With r²SCAN+rVV10, we obtain for amorphous As15Ge8S68Te9 (remark: a learned potential made the glass) a density of 3.049 g/cm³, a Young's modulus of 13.060 GPa, a mean coordination of 2.317, a mean bond length of 2.261 Å and a formation energy of -0.048 eV/atom.

With r²SCAN+rVV10, we obtain for a-Hf0.62La0.38O1.81 (remark: a learned potential made the glass) a density of 8.08 g/cm³.

Calculations on amorphous Si16Sb8Se76 with a learned potential yield a density of 3.861 g/cm³ and a number density of 31.317 atoms/nm³.

Calculations on a-La0.44Ta0.25Si0.21Hf0.1O1.9 with r²SCAN+rVV10 (remark: a learned potential made the glass) yield a density of 6.286 g/cm³, a Young's modulus of 80.602 GPa, a mean coordination of the cations of 6.057, a mean bond length of 2.225 Å and a formation energy of -3.453 eV/atom.

With r²SCAN, we obtain for amorphous W0.48Zr0.38Al0.14 alloy (remark: a learned potential made the glass) a density of 11.189 g/cm³, a mean coordination of 12.423, a mean bond length of 2.991 Å and a formation energy of 0.143 eV/atom.

Calculations on a-Si0.42Al0.34Mg0.24O1.59 with r²SCAN+rVV10 (remark: a learned potential made the glass) yield a density of 2.75 g/cm³.

Calculations on amorphous silicon yttrium oxynitride (Y/(Si+Y) = 0.4, N/(N+O) = 0.14) with a learned potential yield a density of 3.631 g/cm³, a number density of 74.383 atoms/nm³ and a mean coordination of the cations of 5.012.

With r²SCAN+rVV10, we obtain for a-Te0.47S0.35Ge0.18 (remark: a learned potential made the glass) a density of 4.428 g/cm³, a Young's modulus of 19.757 GPa, a mean coordination of 2.397, a mean bond length of 2.471 Å and a formation energy of -0.085 eV/atom.

With r²SCAN+rVV10, we obtain for a-Ta0.52Ba0.19Ti0.17Nb0.12O2.13 (remark: a learned potential made the glass) a density of 6.34 g/cm³.

With r²SCAN+rVV10, we obtain for amorphous silicon calcium oxynitride (Ca/(Si+Ca) = 0.11, N/(N+O) = 0.52) (remark: a learned potential made the glass) a density of 2.82 g/cm³.

Calculations on amorphous hafnium aluminum silicon zirconium oxynitride (Al/(Hf+Al+Si+Zr) = 0.29, Si/(Hf+Al+Si+Zr) = 0.17, Zr/(Hf+Al+Si+Zr) = 0.1, N/(N+O) = 0.19) with r²SCAN+rVV10 (remark: a learned potential made the glass) yield a density of 6.282 g/cm³, a Young's modulus of 135.703 GPa, a mean coordination of the cations of 5.218, a mean bond length of 1.987 Å and a formation energy of -3.026 eV/atom.

With a learned potential, we obtain for a-Se0.395As0.2Te0.195Ge0.12Si0.09 a density of 4.257 g/cm³, a number density of 31.149 atoms/nm³ and a mean coordination of 2.645.

With a learned potential, we obtain for a-Te0.83Sb0.1Si0.07 a density of 5.622 g/cm³, a number density of 28.204 atoms/nm³ and a mean coordination of 2.700.

Calculations on a-Ge0.47S0.3Te0.23 with r²SCAN+rVV10 (remark: a learned potential made the glass) yield a density of 4.47 g/cm³.

With r²SCAN+rVV10, we obtain for a-ZnInSnOx (Zn:In:Sn = 75:17:8) (remark: a learned potential made the glass) a density of 5.99 g/cm³.

Calculations on amorphous Si15As14Te71 with a learned potential yield a density of 4.998 g/cm³, a number density of 28.587 atoms/nm³ and a mean coordination of 2.566.

With r²SCAN+rVV10, we obtain for amorphous In53Ge22Zn13Al12 oxide (remark: a learned potential made the glass) a density of 5.73 g/cm³.

Calculations on a-Ta0.31Ti0.31Bi0.17Te0.21O2.07 with r²SCAN+rVV10 (remark: a learned potential made the glass) yield a density of 6.43 g/cm³.

Calculations on amorphous Hf76Ta17Zr7 oxide with r²SCAN+rVV10 (remark: a learned potential made the glass) yield a density of 9.02 g/cm³.

With r²SCAN, we obtain for amorphous Fe0.65B0.22P0.13 alloy (remark: a learned potential made the glass) a density of 6.86 g/cm³.

Calculations on amorphous hafnium aluminum oxynitride (Al/(Hf+Al) = 0.15, N/(N+O) = 0.13) with r²SCAN+rVV10 (remark: a learned potential made the glass) yield a density of 8.80 g/cm³.

With r²SCAN+rVV10, we obtain for a-Se0.42As0.4Ge0.18 (remark: a learned potential made the glass) a density of 4.487 g/cm³, a Young's modulus of 21.129 GPa, a mean coordination of 2.753, a mean bond length of 2.437 Å and a formation energy of -0.053 eV/atom.

With r²SCAN, we obtain for amorphous Fe0.5Co0.31B0.1W0.09 alloy (remark: a learned potential made the glass) a density of 9.315 g/cm³, a mean coordination of 12.375, a mean bond length of 2.530 Å and a formation energy of 0.114 eV/atom.

Calculations on amorphous In0.95Ge0.05Ox with r²SCAN+rVV10 (remark: a learned potential made the glass) yield a density of 6.78 g/cm³.

Calculations on amorphous Sb20Te43Se37 with r²SCAN+rVV10 (remark: a learned potential made the glass) yield a density of 5.47 g/cm³.

With r²SCAN+rVV10, we obtain for a-GaSnInOx (Ga:Sn:In = 45:28:27) (remark: a learned potential made the glass) a density of 6.145 g/cm³, a Young's modulus of 124.614 GPa, a mean coordination of the cations of 5.329, a mean bond length of 2.030 Å and a formation energy of -1.860 eV/atom.

With r²SCAN, we obtain for amorphous Fe77P23 (remark: a learned potential made the glass) a density of 7.061 g/cm³, a mean coordination of 12.215, a mean bond length of 2.559 Å and a formation energy of -0.135 eV/atom.

With r²SCAN, we obtain for amorphous Zr0.6Ta0.31Hf0.09 alloy (remark: a learned potential made the glass) a density of 9.729 g/cm³, a mean coordination of 12.37, a mean bond length of 3.132 Å and a formation energy of 0.167 eV/atom.

With r²SCAN+rVV10, we obtain for a-ZnInSnOx (Zn:In:Sn = 41:38:21) (remark: a learned potential made the glass) a density of 6.495 g/cm³, a Young's modulus of 107.138 GPa, a mean coordination of the cations of 5.163, a mean bond length of 2.081 Å and a formation energy of -1.700 eV/atom.

Calculations on a-Ta0.6Ba0.4O1.9 with r²SCAN+rVV10 (remark: a learned potential made the glass) yield a density of 6.715 g/cm³, a Young's modulus of 58.169 GPa, a mean coordination of the cations of 6.395, a mean bond length of 2.360 Å and a formation energy of -3.201 eV/atom.

Calculations on amorphous silicon aluminum oxynitride (Al/(Si+Al) = 0.06, N/(N+O) = 0.08) with a learned potential yield a density of 2.287 g/cm³, a number density of 68.684 atoms/nm³ and a mean coordination of the cations of 3.992.

With r²SCAN+rVV10, we obtain for amorphous Ge48Ag13Te26Se13 (remark: a learned potential made the glass) a density of 5.808 g/cm³, a Young's modulus of 41.478 GPa, a mean coordination of 3.740, a mean bond length of 2.646 Å and a formation energy of 0.037 eV/atom.